DFT (r2SCAN) predicts that the (110) surface of NpH2 in Fm-3m (ending in half a plane of NpH2 over NpH2) has an outer atoms move out from slab middle (Np) of -0.11 Å and an outer atoms move out from slab middle (H) of 0.09 Å.
DFT (r2SCAN) predicts that a (110)-oriented surface of Al2Si2O7 in C2/c, #15 (terminated by O (out of SiO) over Si (out of SiO) and O, from the bulk band edges) has an electron affinity of 2.2 eV.